Calculated properties

Task: estimate the DFT-r2SCAN result for MoRh2 in Pnma.
Answer: electrical resistivity of a square nanowire 8 nm wide at 300 K (r2SCAN, with any SOC correction) 31.0 μΩ·cm, Drude relaxation time at 300 K (r2SCAN, with any spin-orbit correction) 13.3 fs, Ziman resistivity ρ$_e$-ph at T = 77 K (r²SCAN plus SOC correction, if any) 2.79 μΩ·cm, r2SCAN plasma energy including any spin-orbit correction 3.99 eV, (1/ρ)(dρ/dT) of the phonon-limited resistivity at 300 K in r2SCAN with any SOC correction 0.375 % per K and ρ$_{max}$/ρ$_{min}$ over crystal directions 1.64

Task: estimate the r2SCAN+U result for YWO$_4$ in Cmmm, no. 65.
Answer: crystallographic density D$_x$ 7.13 g/cm³ and ΔE vs. competing phases 74 meV/atom